- clean (110) surface of tungsten in comparison with amorphous HfO2 bearing 6.7 OH per square nanometer, initial uptake of tetrakis(dimethylamido)hafnium after the inhibitor acetylacetone (enol) (100 Pa; a full layer wherever it stays), precursor at 10 Pa: transition-state theory on optB88-vdW//r2SCAN+rVV10 (no better than guessing on published processes) (remark: r2SCAN+rVV10 missed its lab check on sticking probabilities; first steps on ideal surfaces, not a film's selectivity; one patch of a glass that a learned potential made; the limits are for a further step that takes 1 s or no time; this approach missed its lab check on selectivity; uptake on HfO2 may be too low; uptake on W(110) may be too high) lower bound on the uptake rate on W(110) relative to that on HfO2 at 150 °C, as log10 -8.2, lower bound on the uptake rate on W(110) relative to that on HfO2 at 250 °C, as log10 -6.7, lower bound on the uptake rate on W(110) relative to that on HfO2 at 350 °C, as log10 -5.7, upper bound on log10 of the uptake-rate ratio, W(110) to HfO2, at 150 °C -2.1, upper bound on log10 of the uptake-rate ratio, W(110) to HfO2, at 250 °C 0.9, upper bound on log10 of the uptake-rate ratio, W(110) to HfO2, at 350 °C 1.5